Computed values

charge-compensated Al/Gd co-doped polar orthorhombic ZrO₂ (Pca2_1) with Al on 3.12% and Gd on 3.12% of cation sites and vacancies on 1.56% of O sites, stress-free, one quasi-random Zr30AlGdO63 cell, uniform polarization reversal with oxygen crossing the cation planes, through Pbcm by r²SCAN (remark: the same calculation in r2SCAN+rVV10 missed its lab check; real films switch at far lower fields) -> intrinsic Ec from the steepest slope of the path (forward) 12.7 MV/cm, ideal coercive field from the steepest point of the switching energy profile, backward 12.4 MV/cm